r2SCAN ΔSCF on r2SCAN+rVV10 geometries predicts that a surface Al atom (bonded to 5 O, and to F of the adsorbate; 3.3 Å below the adsorbate-free surface's top heavy atom) beside reacted ClF3 (split into ClFO (with O from the slab, with no bond to the surface) and 2 × F (on Al)) on a-Al2O3 (7.2 OH/nm²) (adsorption density 0.90 nm⁻²) (remark: its lab check passed, but had no case like this; one small patch, and a learned potential made the glass; the surface is metastable, as it has a lower form; its calibration, in a metal, may not carry over; other products may be lower) has a binding energy E_b of the aluminum 2p3/2 level with respect to the vacuum level of the surface without adsorbates (calibrated to one measured line) of 79.16 eV.